Relaxed structures from a DFT study of Re on Si's site at the Frank partial of interstitial type in Si (Fd-3m)

They can include metastable forms and reference structures, such as a clean host or a free molecule. Learned potentials proposed many of the starting structures, and made any amorphous part.

The defect in the dipole's cell (ReSi623, net moment 1 μB), relaxed in r2SCAN:
624
Lattice="20.0514 -20.3168 -0.0005 20.2121 20.3168 -0.0013 0 0 15.3992" pbc="T T T"
Si 25.357 -12.394 0.018
Si 18.653 -9.757 0.02
Si 14.122 -9.163 0.009
Si 20.902 -9.009 0.037
Si 14.138 -6.77 0.044
Si 30.034 6.476 0.006
Si 25.575 6.778 0.04
Si 18.799 9.022 0.036
Si 25.587 9.172 0.003
Si 21.047 9.771 0.017
Si 14.332 12.4 0.017
Si 16.605 12.977 -0.002
Si 25.374 -10.051 0.052
Si 27.658 -9.522 0.093
Si 27.657 -7.14 0.103
Si 20.929 -6.657 0.073
Si 29.919 -6.563 0.107
Si 23.209 -5.968 0.089
Si 16.374 -5.896 0.066
Si 29.943 -4.169 0.127
Si 23.257 -3.592 0.124
Si 16.387 -3.516 0.114
Si 25.546 -2.883 0.14
Si 11.799 -2.812 0.12
Si 18.668 -2.737 0.121
Si 21.05 2.749 0.119
Si 27.947 2.796 0.127
Si 23.332 3.527 0.109
Si 16.456 3.603 0.133
Si 23.338 5.908 0.062
Si 16.498 5.979 0.094
Si 9.776 6.559 0.126
Si 18.777 6.67 0.073
Si 12.041 7.141 0.112
Si 12.038 9.523 0.092
Si 14.322 10.056 0.054
Si 25.504 -0.462 0.226
Si 18.72 -0.365 0.184
Si 21 0.377 0.18
Si 14.168 2.894 0.162
Si 9.756 4.161 0.173
Si 27.77 0.312 0.303
Si 14.175 0.472 0.275
Si 11.913 -0.296 0.426
Si 8.29 -1.339 1.474
Re 30.591 1.45 1.511
Si 6.002 -1.138 1.602
Si 33.04 1.26 1.632
Si 33.587 -0.993 1.693
Si 5.936 1.124 1.658
Si 3.823 1.953 1.744
Si 37.759 1.976 1.744
Si 22.07 18.349 1.738
Si 19.702 -19.145 1.758
Si 17.558 -15.998 1.845
Si 6.383 -4.771 1.842
Si 8.5 -3.635 1.841
Si 35.715 -1.865 1.769
Si 22.121 16.007 1.838
Si 19.923 19.162 1.759
Si 24.114 -16.065 1.872
Si 19.753 -15.202 1.861
Si 26.441 -13.254 1.942
Si 13.114 -13.14 1.885
Si 19.757 -12.869 1.901
Si 15.293 -12.199 1.899
Si 21.993 -12.138 1.92
Si 15.29 -9.85 1.932
Si 10.816 -9.574 1.896
Si 17.516 -9.004 1.949
Si 10.86 -7.193 1.89
Si 33.314 -4.732 1.889
Si 35.589 -4.189 1.871
Si 31.405 3.672 1.905
Si 6.359 4.737 1.898
Si 33.425 4.875 1.866
Si 28.854 7.19 1.897
Si 22.198 9.03 1.943
Si 28.902 9.578 1.891
Si 24.427 9.885 1.923
Si 17.7 12.159 1.917
Si 24.431 12.243 1.887
Si 19.934 12.888 1.897
Si 26.615 13.218 1.867
Si 13.246 13.259 1.941
Si 19.924 15.221 1.856
Si 28.74 -10.443 2.022
Si 22.022 -9.8 1.958
Si 24.3 -9.167 1.979
Si 30.997 -7.494 2.022
Si 24.333 -6.797 2.009
Si 17.53 -6.645 1.987
Si 26.62 -6.167 2.028
Si 12.981 -6.029 1.972
Si 19.792 -5.875 2.002
Si 12.969 -3.592 2.035
Si 19.826 -3.512 2.04
Si 15.232 -2.734 2.046
Si 24.496 2.744 2.037
Si 19.893 3.529 2.039
Si 26.762 3.598 2.028
Si 19.921 5.893 2.001
Si 26.731 6.036 1.968
Si 13.109 6.206 2.041
Si 22.185 6.667 1.982
Si 15.389 6.826 2.015
Si 8.693 7.494 2.036
Si 15.41 9.189 1.98
Si 17.684 9.822 1.957
Si 10.955 10.443 2.02
Si 26.692 -3.74 2.053
Si 28.99 -3.061 2.059
Si 22.116 -2.784 2.053
Si 22.151 -0.408 2.111
Si 17.577 0.422 2.116
Si 17.603 2.798 2.06
Si 10.791 3.155 2.133
Si 13.071 3.799 2.078
Si 28.99 -0.538 2.204
Si 15.308 -0.339 2.172
Si 24.428 0.347 2.154
Si 10.871 0.717 2.426
Si 8.816 -0.068 3.337
Si 31.056 0.256 3.424
Si 34.482 1.922 3.44
Si 5.022 -1.929 3.548
Si 36.676 1.19 3.622
Si 7.138 1.594 3.579
Si 20.728 -18.344 3.683
Si 32.501 -1.61 3.657
Si 2.866 -1.16 3.652
Si 36.807 -1.121 3.666
Si 2.817 1.153 3.667
Si 18.894 18.366 3.679
Si 20.828 -16.002 3.78
Si 23.045 -15.264 3.799
Si 16.484 -15.229 3.786
Si 16.438 -12.905 3.82
Si 23.079 -12.95 3.841
Si 18.649 -12.096 3.832
Si 11.958 -10.221 3.827
Si 9.708 -6.541 3.805
Si 5.177 -4.219 3.757
Si 9.725 -4.15 3.789
Si 32.246 -3.899 3.829
Si 7.442 3.878 3.82
Si 30.011 4.135 3.782
Si 34.541 4.208 3.79
Si 30.006 6.546 3.808
Si 32.13 7.732 3.81
Si 27.749 10.238 3.815
Si 21.048 12.112 3.824
Si 27.788 12.606 3.796
Si 23.262 12.918 3.808
Si 16.607 12.974 3.833
Si 23.22 15.241 3.767
Si 16.625 15.293 3.784
Si 18.843 16.021 3.774
Si 25.358 -12.392 3.867
Si 25.377 -10.047 3.901
Si 18.658 -9.754 3.87
Si 27.66 -9.517 3.941
Si 14.123 -9.156 3.859
Si 20.907 -9.004 3.887
Si 14.138 -6.766 3.895
Si 20.936 -6.652 3.922
Si 23.217 -5.963 3.937
Si 16.375 -5.894 3.916
Si 23.337 5.909 3.91
Si 16.498 5.979 3.943
Si 18.777 6.67 3.922
Si 25.572 6.781 3.888
Si 18.799 9.022 3.884
Si 25.586 9.174 3.85
Si 12.038 9.524 3.942
Si 21.048 9.771 3.865
Si 14.322 10.055 3.902
Si 14.334 12.399 3.864
Si 27.658 -7.132 3.951
Si 29.916 -6.543 3.953
Si 29.934 -4.137 3.977
Si 23.27 -3.587 3.969
Si 16.388 -3.514 3.964
Si 25.566 -2.885 3.988
Si 11.799 -2.812 3.97
Si 18.669 -2.735 3.969
Si 18.722 -0.364 4.031
Si 21.002 0.378 4.024
Si 21.051 2.75 3.966
Si 27.941 2.821 3.956
Si 14.167 2.894 4.012
Si 23.333 3.529 3.953
Si 16.456 3.603 3.982
Si 9.755 4.161 4.023
Si 9.776 6.559 3.976
Si 12.041 7.141 3.962
Si 25.618 -0.471 4.08
Si 14.174 0.473 4.125
Si 27.921 0.311 4.184
Si 11.91 -0.295 4.276
Si 8.289 -1.338 5.325
Si 6 -1.139 5.452
Si 33.742 -1.098 5.547
Si 5.934 1.122 5.508
Si 33.735 1.17 5.472
Si 31.456 1.417 5.464
Si 19.686 -19.143 5.591
Si 35.845 -1.942 5.603
Si 3.822 1.953 5.593
Si 37.738 1.981 5.562
Si 22.065 18.351 5.583
Si 19.914 19.162 5.601
Si 24.114 -16.065 5.721
Si 17.569 -15.995 5.702
Si 19.762 -15.205 5.714
Si 13.097 -13.184 5.73
Si 15.278 -12.216 5.747
Si 10.812 -9.567 5.75
Si 10.857 -7.189 5.742
Si 6.383 -4.771 5.691
Si 35.628 -4.242 5.723
Si 8.5 -3.634 5.691
Si 31.223 3.702 5.72
Si 6.359 4.737 5.748
Si 33.336 4.814 5.704
Si 28.853 7.202 5.745
Si 28.897 9.586 5.74
Si 24.431 12.243 5.737
Si 19.936 12.886 5.745
Si 26.615 13.218 5.716
Si 19.926 15.219 5.702
Si 22.121 16.008 5.686
Si 26.441 -13.254 5.791
Si 19.758 -12.872 5.752
Si 21.992 -12.144 5.77
Si 15.283 -9.861 5.78
Si 22.016 -9.808 5.809
Si 24.291 -9.181 5.829
Si 17.512 -9.009 5.798
Si 17.529 -6.648 5.835
Si 12.98 -6.027 5.823
Si 19.793 -5.875 5.85
Si 33.337 -4.739 5.754
Si 19.921 5.893 5.85
Si 26.731 6.043 5.816
Si 22.185 6.668 5.831
Si 22.198 9.03 5.792
Si 15.411 9.189 5.829
Si 17.684 9.824 5.804
Si 24.427 9.885 5.773
Si 17.7 12.162 5.762
Si 13.253 13.253 5.791
Si 28.741 -10.44 5.87
Si 30.999 -7.486 5.867
Si 24.316 -6.816 5.861
Si 26.596 -6.2 5.882
Si 26.639 -3.793 5.912
Si 12.968 -3.591 5.885
Si 19.829 -3.512 5.887
Si 22.121 -2.783 5.897
Si 15.231 -2.734 5.896
Si 22.167 -0.406 5.941
Si 24.492 2.748 5.882
Si 17.603 2.798 5.908
Si 19.893 3.529 5.887
Si 26.752 3.608 5.869
Si 13.071 3.798 5.927
Si 13.109 6.206 5.89
Si 15.39 6.825 5.865
Si 8.694 7.496 5.885
Si 10.955 10.448 5.867
Si 28.918 -3.149 5.954
Si 15.308 -0.339 6.021
Si 17.577 0.422 5.963
Si 24.451 0.35 5.976
Si 10.791 3.154 5.983
Si 28.857 -0.71 6.239
Si 10.866 0.716 6.278
Si 8.809 -0.067 7.189
Si 30.875 0.059 7.229
Si 5.02 -1.931 7.398
Si 7.127 1.593 7.433
Si 34.668 1.955 7.435
Si 20.715 -18.346 7.527
Si 32.554 -1.59 7.464
Si 2.863 -1.161 7.5
Si 36.837 -1.138 7.53
Si 2.808 1.153 7.512
Si 36.812 1.176 7.521
Si 18.92 18.356 7.54
Si 20.832 -16.005 7.633
Si 16.476 -15.219 7.628
Si 5.178 -4.222 7.608
Si 9.723 -4.147 7.641
Si 29.968 4.185 7.647
Si 34.522 4.244 7.623
Si 27.787 12.609 7.647
Si 23.22 15.24 7.616
Si 16.643 15.273 7.65
Si 18.857 16.013 7.628
Si 23.048 -15.268 7.651
Si 23.078 -12.953 7.692
Si 16.438 -12.898 7.668
Si 25.357 -12.395 7.717
Si 18.65 -12.094 7.681
Si 11.96 -10.225 7.675
Si 18.655 -9.754 7.719
Si 14.122 -9.158 7.708
Si 20.904 -9.007 7.736
Si 14.138 -6.767 7.744
Si 9.707 -6.538 7.657
Si 32.254 -3.877 7.669
Si 7.44 3.876 7.67
Si 29.993 6.569 7.67
Si 25.572 6.784 7.739
Si 32.129 7.729 7.656
Si 18.8 9.023 7.733
Si 25.585 9.177 7.702
Si 21.05 9.77 7.715
Si 27.746 10.243 7.669
Si 21.05 12.112 7.674
Si 14.337 12.394 7.717
Si 23.264 12.917 7.659
Si 16.614 12.959 7.69
Si 25.375 -10.051 7.752
Si 27.659 -9.522 7.793
Si 27.658 -7.14 7.804
Si 20.929 -6.656 7.772
Si 29.921 -6.56 7.811
Si 23.208 -5.969 7.788
Si 16.374 -5.895 7.764
Si 29.942 -4.164 7.848
Si 23.254 -3.593 7.823
Si 16.389 -3.515 7.812
Si 25.54 -2.887 7.844
Si 11.798 -2.811 7.82
Si 18.67 -2.736 7.816
Si 21.049 2.751 7.815
Si 27.908 2.826 7.808
Si 23.33 3.528 7.802
Si 16.457 3.603 7.832
Si 23.337 5.91 7.759
Si 16.499 5.979 7.793
Si 9.775 6.558 7.825
Si 18.779 6.671 7.772
Si 12.04 7.14 7.81
Si 12.037 9.523 7.789
Si 14.323 10.052 7.753
Si 25.536 -0.464 7.949
Si 18.727 -0.364 7.873
Si 21.01 0.378 7.862
Si 14.168 2.894 7.861
Si 9.754 4.16 7.873
Si 14.173 0.473 7.973
Si 11.91 -0.295 8.125
Si 27.794 0.304 8.081
Si 8.281 -1.34 9.176
Si 31.379 1.348 9.195
Si 5.991 -1.139 9.304
Si 33.666 1.153 9.324
Si 33.737 -1.108 9.395
Si 5.916 1.122 9.362
Si 22.075 18.348 9.44
Si 19.731 -19.146 9.469
Si 17.565 -15.991 9.547
Si 6.383 -4.776 9.546
Si 8.498 -3.635 9.543
Si 35.843 -1.944 9.457
Si 3.798 1.95 9.45
Si 37.801 1.984 9.463
Si 31.198 3.648 9.535
Si 22.127 16.006 9.538
Si 19.929 19.159 9.463
Si 24.113 -16.07 9.574
Si 19.758 -15.203 9.561
Si 26.439 -13.257 9.641
Si 13.086 -13.202 9.576
Si 19.756 -12.872 9.602
Si 15.268 -12.226 9.595
Si 21.99 -12.146 9.62
Si 15.277 -9.869 9.629
Si 10.812 -9.57 9.598
Si 17.506 -9.015 9.647
Si 10.857 -7.191 9.591
Si 33.332 -4.738 9.595
Si 35.624 -4.245 9.571
Si 6.357 4.734 9.598
Si 33.312 4.789 9.551
Si 28.842 7.216 9.602
Si 22.199 9.03 9.644
Si 28.892 9.593 9.598
Si 24.43 9.884 9.628
Si 17.705 12.154 9.618
Si 24.431 12.242 9.59
Si 19.939 12.883 9.597
Si 26.619 13.211 9.574
Si 13.252 13.254 9.64
Si 19.933 15.215 9.557
Si 28.74 -10.445 9.721
Si 22.013 -9.81 9.658
Si 24.288 -9.185 9.679
Si 31.001 -7.5 9.722
Si 24.309 -6.822 9.71
Si 17.523 -6.654 9.686
Si 26.589 -6.207 9.731
Si 12.98 -6.028 9.672
Si 19.785 -5.881 9.7
Si 12.969 -3.592 9.734
Si 19.818 -3.517 9.738
Si 22.106 -2.788 9.75
Si 15.232 -2.734 9.745
Si 24.479 2.746 9.737
Si 19.895 3.53 9.739
Si 26.739 3.603 9.726
Si 19.923 5.895 9.701
Si 26.727 6.042 9.669
Si 13.109 6.205 9.739
Si 22.188 6.668 9.683
Si 15.39 6.823 9.715
Si 8.692 7.492 9.735
Si 15.412 9.186 9.679
Si 17.686 9.818 9.657
Si 10.955 10.438 9.718
Si 26.626 -3.8 9.76
Si 28.903 -3.161 9.802
Si 22.131 -0.411 9.802
Si 24.395 0.349 9.845
Si 17.579 0.422 9.808
Si 17.604 2.799 9.759
Si 10.791 3.154 9.832
Si 13.071 3.798 9.777
Si 15.309 -0.339 9.867
Si 28.816 -0.725 10.076
Si 10.87 0.716 10.126
Si 8.812 -0.066 11.035
Si 30.845 0.061 11.04
Si 5.015 -1.929 11.254
Si 32.527 -1.589 11.304
Si 7.132 1.594 11.275
Si 34.616 1.94 11.286
Si 20.706 -18.347 11.419
Si 2.857 -1.161 11.363
Si 36.83 -1.139 11.385
Si 2.801 1.153 11.387
Si 36.772 1.175 11.37
Si 18.915 18.357 11.394
Si 20.826 -16.005 11.484
Si 23.044 -15.269 11.501
Si 16.47 -15.225 11.475
Si 23.076 -12.955 11.543
Si 16.433 -12.904 11.515
Si 18.645 -12.098 11.53
Si 11.96 -10.23 11.522
Si 9.709 -6.542 11.508
Si 5.176 -4.219 11.46
Si 9.725 -4.15 11.49
Si 32.247 -3.878 11.513
Si 7.441 3.877 11.519
Si 29.974 4.158 11.477
Si 34.516 4.233 11.464
Si 30.001 6.547 11.508
Si 32.127 7.724 11.502
Si 27.755 10.227 11.537
Si 21.048 12.112 11.528
Si 27.792 12.598 11.508
Si 23.261 12.919 11.511
Si 16.614 12.96 11.54
Si 23.219 15.241 11.472
Si 16.641 15.274 11.499
Si 18.855 16.014 11.477
Si 25.355 -12.398 11.567
Si 25.372 -10.054 11.601
Si 18.652 -9.758 11.569
Si 27.657 -9.526 11.642
Si 14.12 -9.161 11.557
Si 20.9 -9.011 11.586
Si 14.137 -6.769 11.594
Si 20.924 -6.66 11.622
Si 23.202 -5.975 11.638
Si 16.373 -5.897 11.615
Si 23.339 5.91 11.614
Si 16.499 5.979 11.643
Si 18.778 6.67 11.624
Si 25.577 6.778 11.597
Si 18.799 9.023 11.588
Si 25.589 9.171 11.558
Si 12.039 9.52 11.641
Si 21.049 9.77 11.567
Si 14.323 10.051 11.601
Si 14.337 12.393 11.564
Si 27.653 -7.145 11.653
Si 29.918 -6.568 11.658
Si 29.935 -4.175 11.691
Si 23.245 -3.599 11.672
Si 16.387 -3.517 11.663
Si 25.528 -2.895 11.692
Si 11.8 -2.813 11.67
Si 18.666 -2.737 11.669
Si 18.712 -0.365 11.728
Si 20.986 0.378 11.719
Si 21.048 2.751 11.669
Si 27.911 2.804 11.651
Si 14.169 2.894 11.711
Si 23.332 3.531 11.66
Si 16.457 3.602 11.682
Si 9.755 4.159 11.723
Si 9.775 6.557 11.676
Si 12.041 7.138 11.661
Si 25.514 -0.472 11.793
Si 14.178 0.472 11.822
Si 27.771 0.277 11.925
Si 11.913 -0.296 11.974
Si 8.29 -1.338 13.023
Si 31.321 1.313 13.037
Si 6.001 -1.138 13.152
Si 33.709 -1.103 13.241
Si 5.937 1.123 13.21
Si 33.615 1.161 13.19
Si 19.658 -19.144 13.342
Si 35.818 -1.936 13.306
Si 3.826 1.953 13.299
Si 37.7 1.975 13.35
Si 22.056 18.353 13.299
Si 19.902 19.162 13.327
Si 24.114 -16.065 13.423
Si 17.555 -15.999 13.395
Si 19.751 -15.209 13.411
Si 13.086 -13.205 13.422
Si 15.267 -12.227 13.444
Si 10.816 -9.578 13.449
Si 10.859 -7.196 13.442
Si 6.383 -4.77 13.394
Si 33.333 -4.741 13.435
Si 35.621 -4.239 13.416
Si 8.5 -3.634 13.391
Si 31.218 3.62 13.353
Si 6.359 4.736 13.448
Si 33.316 4.788 13.394
Si 24.431 12.243 13.439
Si 19.934 12.887 13.45
Si 26.614 13.219 13.421
Si 19.924 15.22 13.411
Si 22.118 16.01 13.391
Si 26.441 -13.255 13.492
Si 19.75 -12.877 13.452
Si 21.985 -12.15 13.47
Si 15.278 -9.87 13.479
Si 22.009 -9.815 13.508
Si 24.283 -9.19 13.528
Si 17.506 -9.015 13.497
Si 17.524 -6.654 13.536
Si 12.981 -6.03 13.523
Si 26.741 6.027 13.525
Si 22.185 6.667 13.534
Si 28.881 7.154 13.474
Si 22.198 9.03 13.495
Si 15.41 9.189 13.531
Si 28.912 9.555 13.464
Si 17.683 9.825 13.51
Si 24.427 9.884 13.476
Si 17.699 12.164 13.474
Si 13.252 13.252 13.485
Si 28.74 -10.443 13.571
Si 31.002 -7.499 13.57
Si 24.304 -6.828 13.559
Si 26.581 -6.215 13.58
Si 19.786 -5.881 13.551
Si 26.616 -3.814 13.604
Si 12.969 -3.593 13.585
Si 19.82 -3.517 13.59
Si 28.886 -3.179 13.634
Si 22.108 -2.787 13.602
Si 15.231 -2.735 13.596
Si 22.12 -0.411 13.649
Si 24.491 2.743 13.591
Si 17.602 2.798 13.61
Si 19.893 3.529 13.591
Si 26.767 3.592 13.576
Si 13.072 3.798 13.627
Si 19.921 5.893 13.551
Si 13.109 6.205 13.59
Si 15.39 6.825 13.565
Si 8.693 7.494 13.585
Si 10.956 10.44 13.568
Si 15.308 -0.339 13.721
Si 17.577 0.422 13.665
Si 24.38 0.35 13.685
Si 10.792 3.154 13.683
Si 28.836 -0.751 13.875
Si 10.873 0.716 13.975
Si 8.818 -0.068 14.886
Si 30.806 0.056 14.941
Si 5.023 -1.929 15.099
Si 32.483 -1.597 15.139
Si 7.141 1.594 15.128
Si 20.726 -18.344 15.242
Si 2.867 -1.16 15.205
Si 36.779 -1.13 15.249
Si 2.817 1.153 15.22
Si 34.42 1.915 15.238
Si 20.826 -16.003 15.332
Si 16.468 -15.232 15.322
Si 5.176 -4.218 15.308
Si 9.725 -4.15 15.339
Si 32.25 -3.885 15.348
Si 36.63 1.179 15.269
Si 34.514 4.22 15.306
Si 27.788 12.605 15.348
Si 23.219 15.241 15.318
Si 18.841 16.022 15.331
Si 18.876 18.367 15.256
Si 23.044 -15.265 15.351
Si 23.077 -12.951 15.392
Si 16.429 -12.908 15.365
Si 18.643 -12.1 15.38
Si 11.96 -10.236 15.373
Si 9.708 -6.542 15.355
Si 7.442 3.878 15.369
Si 30.079 4.018 15.364
Si 32.133 7.711 15.357
Si 27.749 10.237 15.37
Si 21.048 12.113 15.377
Si 23.261 12.919 15.359
Si 16.622 15.297 15.36
